DFT results

Calculations on a freestanding anatase (I41/amd) TiO2 (110) slab with 12 cation layers (3 H2O adsorbed on each surface per 25 Å² cell) with LDA on r2SCAN+rVV10 geometries (remark: not checked against measurements; some molecules are loosely bound and turn easily; sensitive to the arrangement of H) yield a magnitude of the difference between its faces' vacuum levels of 0.06 eV.
Calculations on cadmium on the germanium site (CdGe) in rutile germanium dioxide (P42/mnm, No. 136) (charge 0, spin 1, about D2h symmetry, nucleus: O with 3 Ge at 1.88 to 1.89 Å, 4.36 Å from the atom with the most spin, mean of 2 alike) with hybrid DFT (HSE06) yield a principal ¹⁷O hyperfine value (smallest in size) of -0.28 MHz, a principal ¹⁷O hyperfine value (middle in size) of -0.38 MHz, a principal ¹⁷O hyperfine value (largest in size) of -11.3 MHz and a core-polarization part of the isotropic ¹⁷O hyperfine coupling of 2.97 MHz.